Simulation summary

1. amorphous Si₃N₄ surface with 4.3 F/nm² and 4.3 NH/nm², etch step (*N)2SiF2 + HF(g) + HF(g) → (*N)SiF3 + *NH + HF(g) (HF breaking the Si-N back bond, with a second HF as the proton's relay; once the site has reacted with 1 HF), reacting Si: initial d(Si-F) = 1.58, 1.58 Å, d(Si-N) = 1.72, 1.74 Å, 1.72 Å bond broken, 1.16 nm² supercell: HSE06-D3(BJ)//r²SCAN+rVV10 (remark: one patch of a glass that a learned potential made; one site of one small amorphous model; the saddle covers only part of the step; the surface is metastable, as it has a lower form) calculated transition-state bandgap of the thin slab with surface states 5.10 eV
2. H-covered Si(001)-2×1, reaction GaCH3(g) + H* → GaH(CH3)* (insertion in a surface bond) at a surface Si atom, 2.36 nm² cell: r²SCAN+rVV10 (remark: its k-points omit Γ, so the gap may be too wide) calculated gap between the highest occupied and lowest unoccupied levels of the unreacted thin slab (surface states included) 1.98 eV, calculated transition-state bandgap of the thin slab with surface states included 1.56 eV, calculated gap between the highest occupied and lowest unoccupied levels of the thin slab bearing the adsorbed products (surface states included) 1.97 eV
3. a-SiO₂ (4.1 OH/nm²), etch step (*O)3SiF + COF2(g) → (*O)2SiF2 + *OCOF (COF2 breaking the Si-O back bond), at the silicon atom that originally has one 1.58 Å Si-F bond and 1.60, 1.61 and 1.63 Å Si-O bonds, losing the 1.63 Å bond, 1.45 nm² per cell: HSE06-D3(BJ)//r²SCAN+rVV10 (remark: one patch of a glass that a learned potential made; one site of one small amorphous model; the reference surface relaxed to a lower form; the surface is metastable, as it has a lower form) calculated gap between the highest occupied and lowest unoccupied levels of the thin slab before reaction, including surface states 7.35 eV, slab HOMO energy vs. vacuum before the reaction step -9.27 eV, lowest unoccupied orbital energy of the initial slab on the absolute vacuum scale -1.92 eV, calculated transition-state bandgap of the thin slab with surface states 7.51 eV, calculated gap between the highest occupied and lowest unoccupied levels of the thin slab with adsorbed products, including surface states 7.37 eV